Simulation summary

At the r2SCAN, from the Fermi surface level, ordered Hf1.5Zr0.5C (R-3m) shows an average plasma frequency of 3.51 eV.
According to r2SCAN+rVV10, BPH6 (R3) has a G-modulus of 7 GPa and a Young's modulus of 15 GPa.
At the r2SCAN level, the hafnium titanium nitride HfTi3N5 (Cmcm) shows a compression modulus of 268 GPa.
At the r2SCAN+U level, the (100) surface of CoCr(BO3)2 (P2/c) shows a γ_surf of 1.15 J m⁻².